rVV10 gives Ge2Te3 (space group P-31m) a formation enthalpy of 0.0 eV/atom.

mBEEF predicts that Zr2FeIn (space group P4/mmm) (remark: doubtful: it relaxed to a cell whose proportions differ from the given one's by over 8%) has a formation enthalpy of -0.3 eV/atom.

r²SCAN+D3(BJ) gives MgGa2Se2Te2 (space group C2) a formation enthalpy of -0.7 eV/atom.

RPA@r²SCAN predicts that Ti2VSi2Ge (space group Cmmm) has a formation enthalpy of -0.4 eV/atom.

optB88-vdW gives ScNb3Zr2 (space group P-62m) (remark: doubtful: it includes the strain energy of another functional's geometry) a formation enthalpy of 0.2 eV/atom.

vdW-DF2 predicts that Ti2W2C3 (space group Imm2) (remark: doubtful: it includes the strain energy of another functional's geometry) has a formation enthalpy of -0.4 eV/atom.

vdW-DF3-opt2 predicts that In4P3As (space group P3m1) has a formation enthalpy of -0.2 eV/atom.

PET-OMAD-S (machine-learned potential) gives Cs2MgPbS4 (space group I-42m) a formation enthalpy of -0.9 eV/atom.

AM05 predicts that ZrPdSn (space group P63mc) has a formation enthalpy of -0.8 eV/atom.

PET-OMat-S (machine-learned potential) predicts that Lu2NiZnSi2 (space group Pmm2) has a formation enthalpy of -0.7 eV/atom.

PBEsol gives Li2ZnSnS4 (space group I-42m) a formation enthalpy of -0.9 eV/atom.

PET-MAD-S 1.6 (machine-learned potential) predicts that Hg4S2SeTe (space group I-42m) has a formation enthalpy of -0.2 eV/atom.